First-principles data

CeB2C2 (P4/mbm, #127); PBE (remark: doubtful); D(E) averaged from about 0.2 eV below to about 0.2 eV above E_F 0.884 states/eV per atom